Calculated properties

- CaYNi2H6 in Fm-3m: PBEsol net magnetization 0.00 μ_B/atom
- Ga2HfS4 in P3m1: r2SCAN+rVV10 net magnetization 0.00 μ_B/atom
- La3TeI7 in P3m1: optB86b-vdW net magnetization 0.00 μ_B/atom
- HfTi3Ir4GeSb3 in P-42m: r2SCAN net magnetization 0.00 μ_B/atom